DFT results

Mo(N(CH3)2)4 adsorbed on Mo(110) precovered with 9.1 C per nm² (lateral cell area: 1.75 nm²) was studied in RPBE//rev-vdW-DF2 (remark: the same calculation in rev-vdW-DF2 missed its lab check on clean surfaces; the surface itself rearranges; the layer rearranges into a lower form than its reference; it may split as it lands; the layer has a lower arrangement that the search missed; may include a further rebuilding of the surface), where its adsorption energy (negative if bound) equals -1.53 eV. Within r2SCAN+rVV10//rev-vdW-DF2, SiCl3OC(CH3)(CHC(CH3)(O))* on Si-terminated IrSi(011) (b < a < c setting) (remark: the same calculation in rev-vdW-DF2 missed its lab check; a lower, chelated state may have been missed) is found to have an adsorption energy (negative if bound) of -2.53 eV and a formation energy (against CH4(g), H2O(g), SiH4(g), HCl(g) and H2(g)) of 0.50 eV.